[r2SCAN ΔSCF on r2SCAN+rVV10 geometries] dried amorphous SiO₂ surface with strained, exposed Si and a free OH density of 1.4 nm⁻², C atom (bonded to 4 C) of intact adsorbed tBuCOOH, surface concentration Γ = 0.69 nm⁻² (remark: not checked against measurements; one small patch, and a learned potential made the glass; the surface is metastable, as it has a lower form; at best metastable, as a reacted form is lower): core-level C 1s binding-energy shift (relative to C bonded to 4 C in gaseous tBuCOOH) = 0.74 eV, initial-state part of the C 1s shift (relative to C bonded to 4 C in gaseous tBuCOOH) = 1.38 eV, final-state (screening) part of the C 1s shift (relative to C bonded to 4 C in gaseous tBuCOOH) = -0.64 eV